Task: estimate the r2SCAN+rVV10 result for BaAuC8 [C2/m].
Answer: bulk modulus K 117 GPa

Task: estimate the PBEsol result for bismuth indate (BiInO₃) [R3c].
Answer: bulk modulus K 102 GPa